First-principles data

Calculations on Al5Cu3 (space group C2/m, #12) (at a pressure of 8 GPa) with SevenNet-0 (machine-learned potential) yield a mean atomic volume of 13 Å3/atom.
With HSE, we obtain for InGa3Sb3As (space group R3m) (-2% uniaxial strain along [11-20]) a calculated direct band gap of 0.494 eV.
Calculations on Ag2Pt3Ti (space group Cmmm, #65) with GGA-PBEsol yield an E_f of -0.4 eV per atom.
With PET-OMAD-S (machine-learned potential), we obtain for NbSiC2 (space group P63mc, #186) an incompressibility of 193 GPa.
Calculations on Ta6Sn2As (space group P-62m) with HSE yield a mean atomic volume of 18 Å3/atom.
Calculations on UIrGa5 (space group P4/mmm) (+1.5% uniaxial strain along [100]) with SevenNet-0 (machine-learned potential) (remark: without LO-TO splitting) yield a maximum zone-center phonon frequency (no LO-TO splitting) of 219 cm-1.
Calculations on ordered Mg0.5Cd0.5S0.5Te0.5 (space group R3m, #160) with PET-MAD-S 1.6 (machine-learned potential) yield an incompressibility of 45 GPa.
Calculations on VCsBr6 (space group F-43m, #216) with HSE yield an E_f of -1.1 eV per atom.